DFT results

H2NNa (space group #113) / HSE06+D3(BJ) / theoretical direct gap Eg,dir: 4.283 eV
K2NiF4-type C2S, +0.8% uniaxial strain parallel to [110] / r²SCAN+D4 / theoretical direct gap Eg,dir: 5.714 eV
PS3Sn (space group #148), -2% uniaxial strain parallel to [11-20] / HSE06 / theoretical direct gap Eg,dir: 2.395 eV
SrGa2Se2Te2 (space group Cccm) / HSE06 / theoretical direct gap Eg,dir: 1.956 eV
AlCsH6NaRb (space group #216) / PBEsol / theoretical direct gap Eg,dir: 2.588 eV
Be2Hg2STe3 (space group #25), (001) plane strained biaxially by -2% / GW (G₀W₀@PBE) / theoretical direct gap Eg,dir: 0.565 eV
Na2Li2SnO4 (space group C2/m), +3% uniaxial strain along [100] / CAM-B3LYP / theoretical direct gap Eg,dir: 6.772 eV
Al3NAs2 (space group I-4m2), at 12 GPa / HSE06 / theoretical direct gap Eg,dir: 1.353 eV
CsSrIrH6 (space group F-43m) / HSE06 / theoretical direct gap Eg,dir: 4.261 eV
B2NP (space group #122), pressure: 6 GPa / HSE06 / theoretical direct gap Eg,dir: 3.433 eV
wurtzite zinc(II) selenide, +5.4% shear deformation between [11-20] and [1-100] / r²SCAN / theoretical direct gap Eg,dir: 1.785 eV [expt.: unstrained ZnSe (wurtzite, P63mc): band gap 2.8 eV]
LaO6Sc3 (space group #148) / PBEsol / theoretical direct gap Eg,dir: 4.039 eV
CdMg2O3 (space group #187) / PBEsol / theoretical direct gap Eg,dir: 1.279 eV
potassium lanthanum fluoride (KLaF4) (space group #123), in the RbLaF4 lattice / TM / theoretical direct gap Eg,dir: 6.595 eV
NaIO3 (space group Pmn21) / GW (G₀W₀@r²SCAN) (remark: doubtful: the step to a band edge, which was taken from another method's bands, may not hold here) / theoretical direct gap Eg,dir: 3.891 eV / median energy of optical transitions: 8.025 eV
ordered In2Se2.5S0.5 (space group #8), -1.2% uniaxial strain parallel to [010] / r²SCAN+D3(BJ) / theoretical direct gap Eg,dir: 1.117 eV